crystal  case  theory  remark  result
the aqueous equilibrium [Ca(H2O)8]²⁺ + C3H2O4²⁻ ⇌ [Ca(C3H2O4)(H2O)7] + H2O  ligand, in any protonation state: malonate  PBE0-D3(BJ)/SMD//B3LYP-D4 with 12 explicit outer waters  the same calculation in ωB97M-V/SMD missed its lab check; the method's mean absolute error on like measurements is 2.2 log units  log10 of the stability constant at 25 °C 4.8
p(2×2) asymmetric-dimer reconstruction of clean Si(100)  O atom (in C5MoO5; bonded to C; O-C 1.14 Å) of reacted Mo(CO)6 (split into C5MoO5 (on Si) and CO (on Si)), 0.85 nm⁻² coverage  r2SCAN+rVV10  other products may be lower  height above the topmost non-hydrogen atom of the adsorbate-free surface 3.6 angstrom